Q: What does MACE-MPA-0 (machine-learned potential) give for the (010) W2MoSi6 surface in Fmmm (t_film = 3.9 Å)?
A: The surface energy is 2.18 J/m².

Task: estimate the DFT-PBE result for the (11-20) Ga2PBi surface in R3m (t_film = 8.4 Å).
Answer: surface energy 0.28 J/m²

Task: estimate the DFT-PBEsol result for the (010) HfTiN2 surface in Pmmn (t_film = 8.8 Å).
Answer: surface energy 1.61 J/m²

Q: What does AM05 give for the (11-20) GeSiC2 surface in R3m (t_film = 9.5 Å) (remark: doubtful: it includes the strain energy of another functional's geometry)?
A: The surface energy is 2.09 J/m².

Task: estimate the PET-OMat-S (machine-learned potential) result for the (110) PtNiSi surface in F-43m (t_film = 7.8 Å).
Answer: surface energy 1.48 J/m²

Task: estimate the DFT-PBE result for the (110) B2 NiMn surface (t_film = 6.1 Å) (remark: doubtful: it includes the strain energy of another functional's geometry).
Answer: surface energy 1.75 J/m²

Q: What does DFT-PBEsol give for the (110) VAuZn2 surface in P4/mmm (t_film = 3.9 Å)?
A: The surface energy is 1.42 J/m².

Q: What does DFT (LDA) give for the (100) surface of Pb4SnS5 in I4/mmm (8.5 Å film) (remark: doubtful: it includes the strain energy of another functional's geometry)?
A: The surface energy is 0.46 J/m².

Task: estimate the SevenNet-l3i5 (machine-learned potential) result for the (001) MnP-type IrSi surface in Pnma (t_film = 9.4 Å).
Answer: surface energy 1.45 J/m²

Q: What does DFT-PBEsol give for the (110) B2 NiAl surface (t_film = 12.3 Å) (remark: doubtful: it includes the strain energy of another functional's geometry)?
A: The surface energy is 1.85 J/m².

Q: What does PW91 give for the (110) zinc-blende GaSb surface (t_film = 17.6 Å) (remark: doubtful: it includes the strain energy of another functional's geometry)?
A: The surface energy is 0.48 J/m².

Q: What does PW91 give for the (0001) β-Si3N4 surface in P63/m (t_film = 4.4 Å) (remark: doubtful: it includes the strain energy of another functional's geometry)?
A: The surface energy is 2.87 J/m².
In the lab, Si3N4 (phase not stated) shows a mean surface energy of 1.8 J/m² (powder, clean, not oxidised).

Q: What does DFT-PBEsol give for the (001) TiNiSi surface in P4/nmm (t_film = 18.6 Å) (remark: doubtful: it includes the strain energy of another functional's geometry)?
A: The surface energy is 1.97 J/m².

Task: estimate the MACE-MPA-0 (machine-learned potential) result for the (11-20) surface of MgGeN2 in P3m1 (16.0 Å film).
Answer: surface energy 1.19 J/m²

Task: estimate the DFT-PBE result for the (110) Cu surface in Fm-3m (t_film = 6.3 Å) (remark: doubtful: it includes the strain energy of another functional's geometry).
Answer: surface energy 1.51 J/m²
As measured, Cu (fcc, Fm-3m) has a mean surface energy of 1.7 J/m².

Q: What does PET-OMAD-S (machine-learned potential) give for the (110) surface of zinc-blende InP in F-43m (10.5 Å film)?
A: The surface energy is 0.70 J/m².
Experimentally, it has a surface energy of 0.86 J/m² ((110) face, fracture surface energy).